Task: estimate the PBE+D3(BJ) result for the (11-20) surface of HgMgSeTe in R3m (6.7 Å film).
Answer: theoretical energy band gap 1.66 eV

Q: What does HSE06+D3(BJ) give for the (110) surface of In2PAs in I-42d (17.2 Å film)?
A: The theoretical energy band gap is 1.21 eV.